First-principles data

A surface Al atom (bonded to 3 O and H; 0.3 Å above the adsorbate-free surface's top heavy atom) beside intact adsorbed SiHMe3 on bare α-Al2O3(0001) (coverage 0.73 per nm²) was studied in HSE06 ΔSCF on r2SCAN+rVV10 geometries (remark: its lab check passed, but had no case like this; at best metastable, as a reacted form is lower), where its Al 2p3/2 core-level shift with respect to the substrate line equals -0.06 eV.